When sodium lithium tantalum oxide (NaLiTa2O6) [No. 71] (ion: Li, by: vacancy, directions: 1) is calculated with r²SCAN (on a learned potential's structures, which DFT didn't relax again where its forces were small, with any size correction from that potential's own relaxations), the activation energy for lithium vacancy hopping is 0.65 eV.
When γ-lithium metaborate (ion: Li, by: vacancy, directions: 1) is calculated with r²SCAN (on a learned potential's structures, which DFT didn't relax again where its forces were small, with any size correction from that potential's own relaxations), the activation energy for lithium vacancy hopping is 0.27 eV.